First-principles data

Formula  Symmetry  Case  Functional  Result  expt.
NiO  -  nanosheet  DFT (PBE)  net spin moment 0.6 μB per atom  -
Al4AsSb3  P-43m  -  PBE+D3(BJ)  E_form -0.1 eV atom⁻¹  -
tetragonal Ni₆PtFe  P4/mmm  neutral Pt on the Ni site (PtNi) (next to 4 Fe and 8 Ni), 32-site supercell, all Δμ = 0 relative to the elemental phases  PET-OMat-S (machine-learned potential)  E_form -0.2 eV  -
alpha-SnS  Pnma  (1 1 0) surface, film thickness 5.7 Å  HSEsol  computed band gap Eg 1.4 eV  bulk SnS (orthorhombic, Pnma): band gap = 1.08 eV (single crystal, 300 K, indirect, optical absorption)